With r2SCAN+rVV10, we obtain for a surface Mg atom (bonded to 3 O, and to Cl of the adsorbate; 0.4 Å above the adsorbate-free surface's top heavy atom) beside the adsorbed product of the step TiCl4 → TiCl3* + Cl* on pristine MgO(100) (coverage 0.71 × 10¹⁴ cm⁻²) (remark: the product may have lower forms) a shortest Mg–O bond of 2.01 Å, a distance from Mg to its farthest bonded O neighbor of 2.14 Å and a bond length between surface Mg and adsorbate Cl of 2.30 Å.